Simulation summary

Mo-terminated A15 Mo3Si(001) / 7 Cl atoms per nm² / Mo2Si-terminated A15 Mo3Si(001) junction, from bottom to top, no twist between close-packed directions | DFT-r2SCAN (remark: this method missed its lab check; an idealized interface; a lower structure may exist) | work of separation at the weakest cut: 1.49 J/m²
amorphous InGaZnO4 (cooled at 3 K/ps), In atom (neighbours O at 2.05, 2.09, 2.12, 2.21, 2.40 and 2.42 Å; nearest metal Zn at 3.12 Å; 3.22 Å from the defect) at interstitial H (charge 0; as H on metal; nearest metals Zn at 1.8 Å, Ga at 2.2 Å, Zn at 2.4 Å, Zn at 2.6 Å and Ga at 2.7 Å) | DFT-r2SCAN (remark: a learned potential made the glass; this form is never the stable one in HSE06) | s-orbital spin population in the atom's PAW sphere: -0.001 electrons | p-orbital spin population in the atom's PAW sphere: -0.001 electrons | n_d↑ − n_d↓ in the atom's PAW sphere: 0.000 electrons
solid Ru(C4H6)(CO)3 (C4H6 has SMILES C=CC=C), molecular crystal, space group Pnma, 4 formula units per primitive cell, hypothetical packing copied from the Fe analogue | rev-vdW-DF2 (remark: this method missed its lab check on differences between like compounds) | ΔE_ZPE (gas minus crystal): -2.9 kJ mol⁻¹
cluster of 4 Al atoms on the bare (0001) surface of α-Al₂O₃, lowest-energy isomer identified, without surface reaction | DFT-PBEsol (remark: the same calculation in r2SCAN+rVV10 missed its lab check) | E_b = [n E_adatom/slab − E_cluster/slab − (n − 1) E_slab]/n: 0.45 eV | detachment energy of one atom to an isolated adatom: 0.91 eV | excess energy per atom relative to the bulk metal: 0.62 eV | E_b = (E_slab + n E_atom − E_cluster/slab)/n: 3.19 eV | ΔE of fission into supported clusters of size 2 and 2: 1.58 eV